When AgCu5 (space group P4/mmm) is calculated with EAM (force field), the bulk modulus is 109 GPa.